Calculations on HfVO4 (R-3m) (on the lattice of HfSnO4) with DFT-PBEsol yield a DOS near EF (about ±0.2 eV) of 0.559 states/eV per atom, a spin polarization around the Fermi energy of 100 % and a largest on-site spin moment of 1.149 Bohr magnetons.